Calculated properties

According to r2SCAN+rVV10, a Cl atom (bonded to La of the surface; accepting 4 H bonds from O) of reacted SiCl4 (split into Cl3Si (on O) and Cl (on La)) on hydroxylated hexagonal La2O3(0001) (10.0 OH/nm²) (adsorbed at an areal density of 0.83/nm²) (remark: one of several forms of this termination; the surface is metastable, as it has a lower form; other products may be lower) has a r(Cl_ads–La_surf) of 3.06 angstrom, a shortest accepted hydrogen-bond distance r(H···A) with O as donor of 2.19 angstrom and a z coordinate relative to the highest non-hydrogen atom of the slab without adsorbate of 1.2 angstrom.